Calculated properties

r²SCAN gives orthorhombic Y2CoNiGe4 [#38] a zz component of the Co electric-field-gradient tensor in its principal axis system of -0.40 ×10²¹ V/m², a Co quadrupolar asymmetry parameter ηQ of 0.78, an absolute value of the nuclear quadrupole coupling constant of cobalt of 4.05 MHz, a highest pure quadrupole resonance frequency of cobalt of 0.810 MHz, a zz component of the Ni electric-field-gradient tensor in its principal axis system of -1.22 ×10²¹ V/m² and a Ni quadrupolar asymmetry parameter ηQ of 0.13.
r²SCAN predicts that Sc4Co3Cu [P4/mmm] has a zz component of the Cu electric-field-gradient tensor in its principal axis system of -1.49 ×10²¹ V/m², a Cu quadrupolar asymmetry parameter ηQ of 0.00, an absolute value of the nuclear quadrupole coupling constant of copper of 7.94 MHz and a highest pure quadrupole resonance frequency of copper of 3.97 MHz.
r²SCAN gives trigonal SrAlIO6 [#163] a zz component of the Sr electric-field-gradient tensor in its principal axis system of -6.32 ×10²¹ V/m², a Sr quadrupolar asymmetry parameter ηQ of 0.00, an absolute value of the nuclear quadrupole coupling constant of strontium of 46.6 MHz, a highest pure quadrupole resonance frequency of strontium of 7.77 MHz, a zz component of the Al electric-field-gradient tensor in its principal axis system of 0.45 ×10²¹ V/m² and an Al quadrupolar asymmetry parameter ηQ of 0.00.
r²SCAN gives tetragonal Pd6AgGa [#123] a zz component of the Ag electric-field-gradient tensor in its principal axis system of 0.81 ×10²¹ V/m², an Ag quadrupolar asymmetry parameter ηQ of 0.00, a zz component of the Ga electric-field-gradient tensor in its principal axis system of -1.36 ×10²¹ V/m², a Ga quadrupolar asymmetry parameter ηQ of 0.00, an absolute value of the nuclear quadrupole coupling constant of gallium of 5.61 MHz and a highest pure quadrupole resonance frequency of gallium of 2.80 MHz.
r²SCAN predicts that tetragonal Sc12ZrAl3 [#123] has a zz component of the Zr electric-field-gradient tensor in its principal axis system of 0.72 ×10²¹ V/m², a Zr quadrupolar asymmetry parameter ηQ of 0.00, an absolute value of the nuclear quadrupole coupling constant of zirconium of 3.05 MHz and a highest pure quadrupole resonance frequency of zirconium of 0.915 MHz.
r2SCAN+rVV10 predicts that KCrSnSe4 [Pm] has a zz component of the K electric-field-gradient tensor in its principal axis system of -1.99 ×10²¹ V/m², a K quadrupolar asymmetry parameter ηQ of 0.30, an absolute value of the nuclear quadrupole coupling constant of potassium of 2.91 MHz, a highest pure quadrupole resonance frequency of potassium of 1.48 MHz, a zz component of the Cr electric-field-gradient tensor in its principal axis system of -0.58 ×10²¹ V/m² and a Cr quadrupolar asymmetry parameter ηQ of 0.72.
r²SCAN predicts that rhombohedral Na4PbCe3S8 [#166] has a zz component of the Pb electric-field-gradient tensor in its principal axis system of 2.78 ×10²¹ V/m² and a Pb quadrupolar asymmetry parameter ηQ of 0.01.
r2SCAN+U predicts that monoclinic BiMn3(BO3)4 [#5] has a zz component of the Bi electric-field-gradient tensor in its principal axis system of 18.6 ×10²¹ V/m², a Bi quadrupolar asymmetry parameter ηQ of 0.03, an absolute value of the nuclear quadrupole coupling constant of bismuth of 190 MHz and a highest pure quadrupole resonance frequency of bismuth of 31.6 MHz.